DFT results

We ran r²SCAN on tetragonal MnFe (space group P4/mmm, tetragonal) and found that its net moment is 1.2 μB/atom.
We ran r2SCAN+rVV10 on monoclinic TlCoMn₃O₈ (space group Cm, monoclinic) and found that its shear modulus is 70 GPa and its Young's modulus is 185 GPa.